Computed values

We ran r2SCAN+SOC on a neutral Ge-on-Pd antisite in NbPdGe (P-62m) (27-atom cell, from the pure elements) (remark: doubtful: it includes the strain energy of another functional's geometry) and found that its defect formation energy is 1.52 eV.

We ran r²SCAN on V$_{\mathrm{C}}^{0}$ (next to 4 Ti and 2 W) in TiWC$_{2}$ (Pmm2) (32-atom supercell, elemental reference states) and found that its defect formation energy is 0.53 eV.

When a neutral Mo vacancy in Ba2MoO4 (I4/mmm) (35-atom cell, from the pure elements) is calculated with vdW-DF2 (remark: doubtful: it includes the strain energy of another functional's geometry), the defect formation energy is 1.83 eV.

When V$_{\mathrm{Te}}^{0}$ (site 4 of 7) in TiZr$_{3}$SeTe$_{7}$ (P3m1) (36-atom supercell, elemental reference states) is calculated with rVV10, the defect formation energy is 2.49 eV.

We ran SCAN on O$_{\mathrm{i}}^{0}$ in zinc-blende aluminum arsenide (32-atom simulation cell, Al-rich chemical potentials) (remark: doubtful: it includes the strain energy of another functional's geometry) and found that its defect formation energy is -1.71 eV.

When a neutral Br-on-Ag antisite (4-fold site) in CsAgBr2Cl (I4/mmm) (30-atom cell, from the pure elements) is calculated with GGA-PBEsol, the defect formation energy is 1.12 eV.

We ran AM05 on V$_{\mathrm{Ba}}^{0}$ (8-fold site) in AlBa$_{2}$Te$_{4}$ (P2$_{1}$/m) (28-atom supercell, elemental reference states) (remark: doubtful: it includes the strain energy of another functional's geometry) and found that its defect formation energy is 5.20 eV.

We ran SOGGA on O$_{\mathrm{i}}^{0}$ in GaB$_{2}$P$_{3}$ (Cm) (24-atom supercell, elemental reference states) and found that its defect formation energy is -1.75 eV.